First-principles data

RhAl3 (Pm-3m) was studied in WC, where its density of states N(E) averaged over approximately E_F ± 0.2 eV equals 0.315 states/eV per atom.
The (100) surface of Cu2As (P4/nmm) (3.7 Å film) was studied in DFT (PBEsol), where its density of states N(E) averaged over approximately E_F ± 0.2 eV equals 0.797 states/eV per atom.
Within vdW-DF-cx, rutile-type PdF2 (P42/mnm) is found to have a density of states N(E) averaged over approximately E_F ± 0.2 eV of 0.760 states/eV per atom.
Within DFT (PBE), the (001) surface of AuGa (Pnma) (9.7 Å film) is found to have a density of states N(E) averaged over approximately E_F ± 0.2 eV of 0.366 states/eV per atom.
the (0001) rhombohedral Bi surface (R-3m) (thickness t = 7.8 Å) was studied in DFT (r2SCAN), where its density of states N(E) averaged over approximately E_F ± 0.2 eV equals 0.144 states/eV per atom.
Within vdW-DF-cx, the (1 0 0) tetragonal rutile VO2 surface (thickness t = 11.5 Å) is found to have a density of states N(E) averaged over approximately E_F ± 0.2 eV of 0.461 states/eV per atom, a spin polarization ratio near the Fermi energy of 92.60 % and a largest on-site spin moment of 1.274 Bohr magnetons.
Within SCC-DFTB (tight binding), the (0001) surface of 4H-Ag (P63/mmc) (7.0 Å film) is found to have a density of states N(E) averaged over approximately E_F ± 0.2 eV of 0.376 states/eV per atom.
Within DFT (PBEsol), the (1 1 0) L10 CoPt surface (P4/mmm) (thickness t = 5.6 Å) is found to have a density of states N(E) averaged over approximately E_F ± 0.2 eV of 1.657 states/eV per atom, a spin polarization ratio near the Fermi energy of -66.67 % and a largest on-site spin moment of 2.014 Bohr magnetons.
the (11-20) WC-type MoP surface (thickness t = 6.5 Å) was studied in DFT-LDA, where its density of states N(E) averaged over approximately E_F ± 0.2 eV equals 0.792 states/eV per atom.
dhcp Au was studied in DFT (PBE), where its density of states N(E) averaged over approximately E_F ± 0.2 eV equals 0.286 states/eV per atom and its ⟨v_F⟩ equals 13.61 10⁵ m/s.
ZrTiSe3Te (Pm) was studied in r2SCAN+D3(BJ), where its density of states N(E) averaged over approximately E_F ± 0.2 eV equals 0.168 states/eV per atom.
ordered Hg0.5Mg0.5S (P4/mmm) was studied in DFT (PBE), where its density of states N(E) averaged over approximately E_F ± 0.2 eV equals 0.215 states/eV per atom and its ⟨v_F⟩ equals 5.548 10⁵ m/s.
the (0001) Nb3Te4 surface (P63/m) (thickness t = 7.3 Å) was studied in DFT (PBE), where its density of states N(E) averaged over approximately E_F ± 0.2 eV equals 0.721 states/eV per atom.
Within DFT (PBEsol), the (100) surface of PtPb4 (P4/nbm) (13.4 Å film) is found to have a density of states N(E) averaged over approximately E_F ± 0.2 eV of 0.550 states/eV per atom.
corundum V2O3 (R-3c) was studied in optB88-vdW (remark: doubtful), where its density of states N(E) averaged over approximately E_F ± 0.2 eV equals 0.269 states/eV per atom and its spin polarization ratio near the Fermi energy equals 29.55 %.
Within DFT (PBEsol), the (0 1 0) NaCoO2 surface (Pmmn) (thickness t = 8.6 Å) is found to have a density of states N(E) averaged over approximately E_F ± 0.2 eV of 0.504 states/eV per atom, a spin polarization ratio near the Fermi energy of -85.64 % and a largest on-site spin moment of 1.392 Bohr magnetons.
An isolated sheet of 2H-TaS2 (1-layer-thick film) was studied in optB88-vdW, where its density of states N(E) averaged over approximately E_F ± 0.2 eV equals 0.778 states/eV per atom.
The (11-20) surface of Cu2SeBr (R3m) (5.8 Å film) was studied in rSCAN, where its density of states N(E) averaged over approximately E_F ± 0.2 eV equals 0.941 states/eV per atom.
Within DFT (PBEsol), the (100) surface of epsilon-Cu3Sn (Pmmn) (4.3 Å film) is found to have a density of states N(E) averaged over approximately E_F ± 0.2 eV of 0.512 states/eV per atom.
Within DFT-LDA, the (0 0 1) MoGe2 surface (Pnma) (thickness t = 17.1 Å) is found to have a density of states N(E) averaged over approximately E_F ± 0.2 eV of 0.317 states/eV per atom.
Within DFT (r2SCAN), MoPAs (Cmc21) is found to have a density of states N(E) averaged over approximately E_F ± 0.2 eV of 0.161 states/eV per atom.
the (1 0 0) Ga2Ta3 surface (P4/mbm) (thickness t = 10.2 Å) was studied in DFT (PBEsol), where its density of states N(E) averaged over approximately E_F ± 0.2 eV equals 0.664 states/eV per atom.
Within DFT (PBEsol), the (11-20) surface of SrMn2As2 (P-3m1) (4.0 Å film) (remark: not the ground state) is found to have a density of states N(E) averaged over approximately E_F ± 0.2 eV of 0.625 states/eV per atom, a spin polarization ratio near the Fermi energy of -52.62 % and a largest on-site spin moment of 2.982 Bohr magnetons.
The (11-20) surface of Si5C (P3m1) (5.4 Å film) was studied in DFT (PBEsol), where its density of states N(E) averaged over approximately E_F ± 0.2 eV equals 0.271 states/eV per atom.